Al3VO6 [P-1] by r²SCAN+U -> calculated density 4.23 g/cc
K$_2$In$_2$Se$_3$ [C2/c, no. 15], spin-restricted by r2SCAN -> calculated density 3.71 g/cc, atomization energy per atom 3.02 eV per atom
Ag$_6$BiO$_8$(CO$_3$) [Imm2, no. 44] by r²SCAN+rVV10 -> calculated density 7.05 g/cc, energy above the lowest-energy combination of other phases 28 meV atom⁻¹, atomization energy per atom 3.72 eV per atom, electronic density of states at the Fermi level N(E$_F$) 0.48 per eV per atom
Ta16CuGe4C8Se8 [R3m] by r2SCAN -> calculated density 11.06 g/cc, energy above the lowest-energy combination of other phases 27 meV atom⁻¹, atomization energy per atom 6.85 eV per atom, electronic density of states at the Fermi level N(E$_F$) 0.27 per eV per atom
LiSn2O3(OH)3 [Cm] by r²SCAN+rVV10 -> calculated density 4.75 g/cc, energy above the lowest-energy combination of other phases 40 meV atom⁻¹, atomization energy per atom 4.33 eV per atom
GaTeI [Pnma, no. 62] by r²SCAN+rVV10 -> calculated density 5.15 g/cc, energy above the lowest-energy combination of other phases -37 meV atom⁻¹, atomization energy per atom 2.82 eV per atom; vs experimental value: GaTeI (phase not stated): density 4.75 g/cm³
La15Cu16GaO48 [Cm] by r²SCAN+U -> calculated density 7.08 g/cc, energy above the lowest-energy combination of other phases 44 meV atom⁻¹
Ni$_2$Pt$_3$ [P-1, no. 2] by r2SCAN -> calculated density 16.94 g/cc, energy above the lowest-energy combination of other phases 47 meV atom⁻¹, atomization energy per atom 5.35 eV per atom, electronic density of states at the Fermi level N(E$_F$) 0.75 per eV per atom
CsLiAl$_2$Te$_2$S$_2$ [C2/m, no. 12] by r²SCAN+rVV10 -> calculated density 3.61 g/cc, atomization energy per atom 3.80 eV per atom
SnMoO$_4$F$_2$ [P-1, no. 2] by r²SCAN+rVV10 -> calculated density 5.03 g/cc, energy above the lowest-energy combination of other phases 28 meV atom⁻¹, atomization energy per atom 5.03 eV per atom
AgTaO$_3$ [R-3c, no. 167] by r²SCAN+rVV10 -> calculated density 9.32 g/cc, energy above the lowest-energy combination of other phases -7 meV atom⁻¹, atomization energy per atom 6.28 eV per atom; vs experimental value: AgTaO3 (perovskite type): density 9.244 g/cm³ (X-ray cell volume)
WC-type VN by LDA -> calculated density 6.61 g/cc, energy above the lowest-energy combination of other phases -209 meV atom⁻¹, electronic density of states at the Fermi level N(E$_F$) 0.15 per eV per atom; vs experimental value: VN (cubic, Fm-3m): density 6.11 g/cm³
K3SbO4 [P2/c] by r2SCAN -> calculated density 3.88 g/cc, energy above the lowest-energy combination of other phases 37 meV atom⁻¹, atomization energy per atom 3.76 eV per atom
HfNi [Pnma] by r2SCAN -> calculated density 12.28 g/cc, energy above the lowest-energy combination of other phases 15 meV atom⁻¹, atomization energy per atom 5.99 eV per atom, electronic density of states at the Fermi level N(E$_F$) 0.60 per eV per atom
RaBa3O4 [Pm-3m] by LDA -> calculated density 7.07 g/cc, energy above the lowest-energy combination of other phases 21 meV atom⁻¹
Sr$_4$AuAsS$_2$ [I4/mmm, no. 139] by r2SCAN -> calculated density 4.77 g/cc, energy above the lowest-energy combination of other phases 90 meV atom⁻¹, atomization energy per atom 4.13 eV per atom